DFT results

SrSc2HfO6 [R32] | MACE-MPA-0 (machine-learned potential) | atomic volume: 12.9 Å³/atom
monoclinic Mg₃Al₂SnO₈ [Cm] | MACE-MPA-0 (machine-learned potential) | G_VRH: 70.79 GPa | E_VRH: 185.2 GPa | Poisson's ratio (Hill): 0.308 | polycrystalline P-wave velocity: 7.978 km/s | polycrystalline transverse sound velocity: 4.201 km/s | Debye temperature from elastic wave velocities: 628.0 K
orthorhombic InGaAlP₃ [Imm2], +2% biaxial strain in the (001) plane | PBE0@PBE | calculated minimum direct band gap: 2.598 eV
tetragonal Al₃SbAs₂ [I4̄m2] | PBEsol (remark: doubtful) | effective mass of electrons: 0.33 mₑ
monoclinic NbHf₃O₈ [P2/m] | rSCAN (remark: doubtful) | mean density of states in a window of roughly ±0.4 eV centred on E_F: 0.235 states/eV per atom
TaSiC2 [P3m1], +3% biaxial strain in the (0001) plane, other dimensions held | PBE | mean density of states in a window of roughly ±0.4 eV centred on E_F: 0.288 states/eV per atom
In2Sb2AlP5 [Cm], on the lattice of In2Ga2AlP5 | PBEsol | average nearest-neighbor distance: 2.423 Å | mean distance d_avg of the 4 nearest atoms from the Sb site: 2.627 Å
Ni3AgCu2Sn2 [Pmm2], +3.6% biaxial strain in the (001) plane | PBE | distance from copper to the furthest atom in its first coordination sphere: 3.159 Å | strain along the (001) plane normal: -4.109 %